DFT-PBE predicts that Mn1 N1 O2 Sr1 (P4/mmm, no. 123) has a DOS near EF (about ±0.2 eV) of 0.277 states/eV per atom, a DOS spin polarization near EF of 58.07 % and a largest local spin magnetic moment μ_spin of 2.221 μ_B.

DFT-PBEsol gives half-Heusler ErNiSb (remark: doubtful) a DOS near EF (about ±0.2 eV) of 1.618 states/eV per atom and a DOS spin polarization near EF of -82.46 %.

DFT-PBE predicts that hcp magnesium (-2.4% isotropic strain within the (11-20) plane) has a DOS near EF (about ±0.2 eV) of 0.383 states/eV per atom.

DFT-r2SCAN gives Cr3 Ga1 O1 (Pm-3m, no. 221) (at 15 gigapascals) a DOS near EF (about ±0.2 eV) of 0.711 states/eV per atom.

DFT-PBE predicts that LiNbSe3 (R-3c) (remark: doubtful) has a DOS near EF (about ±0.2 eV) of 0.167 states/eV per atom.

DFT (LDA) predicts that As1 Rb1 Te2 (P4/mbm, no. 127) has a DOS near EF (about ±0.2 eV) of 0.692 states/eV per atom.

DFT (LDA) gives Ge1 Pd1 Pt1 (I-4m2, no. 119) a DOS near EF (about ±0.2 eV) of 0.276 states/eV per atom and an average band velocity magnitude at EF of 9.755 10⁵ m/s.

DFT (LDA) gives B1 N2 Sb1 (Pmmn, no. 59) (at 1.5 gigapascals) a DOS near EF (about ±0.2 eV) of 0.281 states/eV per atom.

rev-vdW-DF2 predicts that 1T-titanium diselenide (P-3m1, no. 164) (+2% isotropic strain within the (0001) plane) (remark: doubtful: the average over energy may be far from the value at the Fermi level itself, and can even change the other way) has a DOS near EF (about ±0.2 eV) of 0.344 states/eV per atom.

DFT-PBE gives Na3ScAs2 (Cmmm) (at 8 GPa) a DOS near EF (about ±0.2 eV) of 0.336 states/eV per atom.

rev-vdW-DF2 predicts that SnReSe4 (P3m1) (at 0.5 GPa) has a DOS near EF (about ±0.2 eV) of 0.498 states/eV per atom, a DOS spin polarization near EF of 53.89 % and a largest local spin magnetic moment μ_spin of 0.836 μ_B.

optB88-vdW gives As3 Sn4 (R-3m, no. 166) (+1.2% uniaxial strain parallel to [1-100]) (remark: doubtful) a DOS near EF (about ±0.2 eV) of 0.369 states/eV per atom.

DFT-PBEsol gives Li2Bi (Fd-3m) a DOS near EF (about ±0.2 eV) of 0.525 states/eV per atom.

DFT-PBEsol gives Al1 Mo3 W2 (Pm, no. 6) (+2% (100) biaxial strain, out-of-plane dimension fixed) a DOS near EF (about ±0.2 eV) of 0.569 states/eV per atom, an elastic strain energy of 21.31 meV/atom and an average in-plane stress (tensile positive) of 10.89 GPa.

DFT-PBE predicts that Mn6 N2 Pd1 Ru1 (P4/mmm, no. 123) (+0.75% isotropic strain within the (001) plane) (remark: doubtful) has a DOS near EF (about ±0.2 eV) of 0.746 states/eV per atom, a DOS spin polarization near EF of 14.89 %, a largest local spin magnetic moment μ_spin of 2.883 μ_B, an elastic strain energy of 1.297 meV/atom and an average in-plane stress (tensile positive) of 2.258 GPa.

DFT-PBEsol predicts that Ag2 Ge1 Ni1 O4 (Pmm2, no. 25) (+2% (001) biaxial strain, out-of-plane dimension fixed) has a DOS near EF (about ±0.2 eV) of 0.303 states/eV per atom, a DOS spin polarization near EF of 24.08 %, a largest local spin magnetic moment μ_spin of 0.396 μ_B, an elastic strain energy of 9.662 meV/atom and an average in-plane stress (tensile positive) of 6.581 GPa.